First-principles data

formula & symmetry & case & method & remark & surface energy [J/m2] \\
\hline
TiVN2 & Fd-3m & (100) surface & DFT-r2SCAN & - & 1.50 \\
Ti5CrIn2(110) surface & I4/mcm & - & DFT-r2SCAN & - & 1.53 \\
Ca2NiRh5B2 & P4/mbm & (211) surface & DFT-PBEsol & - & 1.71 \\
ScMnNi4(311) surface & F-43m & - & DFT-r2SCAN & - & 2.12 \\
Zr8MnRu3O2(10-11) surface & R-3m & - & DFT-r2SCAN & - & 1.92 \\
LuNi4Sn2 & I4/mcm & (310) surface, no spin & DFT-r2SCAN & - & 1.35 \\
ZnMn4O5 & P63mc & (0001) surface & r2SCAN+U & may be polar & 1.43 \\
Mn2Fe3Al3(114) surface & Immm & - & DFT-r2SCAN & - & 1.73 \\
Ti4Cr2InGe & P-4m2 & (100) surface & DFT-r2SCAN & - & 1.71 \\
Sc2MnFeRu2(010) surface & Ama2 & - & DFT-r2SCAN & - & 2.00 \\
ThHf2Fe9(10-12) surface & P6_3/mmc & - & DFT-r2SCAN & - & 2.42 \\
LiAl(SeO4)2(10-1) surface & C2/m & - & DFT-r2SCAN & - & 0.43 \\
Mo4O5(211) surface & I4_1/amd & - & DFT-r2SCAN & - & 1.63 \\
Y2ScO3N(10-17) surface & R3m & - & DFT-r2SCAN & - & 1.24 \\
eta-Nb3Cr3C(331) surface & - & without spin polarization & DFT-r2SCAN & - & 3.09 \\
WO3(02-21) surface & R3c & - & r2SCAN+rVV10 & - & 0.87 \\
Mn3Fe(001) surface & Immm & - & DFT-r2SCAN & - & 2.14 \\
Cr2GeC(10-11) surface & P6_3/mmc & without spin polarization & DFT-PBEsol & - & 2.05 \\
Zr7Mn2Ru2AlO2(011) surface & Imm2 & - & DFT-r2SCAN & - & 1.90 \\
NaFe4In2SbO12(100) surface & Pmna & - & r2SCAN+U & - & 1.41 \\
Hf2Si(012) surface & Pnma & - & DFT-r2SCAN & - & 2.08 \\
BaCdPF(11-20) surface & P6_3mc & - & DFT-r2SCAN & - & 0.60 \\
Ca3AgCoFe3O12(2-1-13) surface & R3 & - & DFT-r2SCAN & - & 1.01 \\
Ni2Th7N5(131) surface & Cmmm & without spin polarization & DFT-r2SCAN & - & 1.30 \\
Cs2PbZnO4(213) surface & I-4 & - & DFT-r2SCAN & may be polar & 0.59 \\
MoMn4Fe3(01-12) surface & R-3m & - & DFT-r2SCAN & - & 1.98 \\
Fe13Si2(113) surface & P-1 & - & DFT-r2SCAN & - & 2.36 \\
Pa2HfO7(10-11) surface & R-3m & - & DFT-r2SCAN & - & 0.98 \\
MnFeCo2(210) surface & Fm-3m & - & DFT-r2SCAN & - & 2.68 \\
BeB10C4(110) surface & C2 & - & DFT-r2SCAN & may be polar & 2.42 \\
NbVMn4 & F-43m & (211) surface, no spin & DFT-PBEsol & - & 3.46 \\
C10H8(110) surface & P2_1/c & - & r2SCAN+rVV10 & - & 0.12 \\